DFT-PBEsol run on CsCl-type CsH(110) in Pm-3m, 10.9 Å thick finished: ionization potential (IP) = 2.8 eV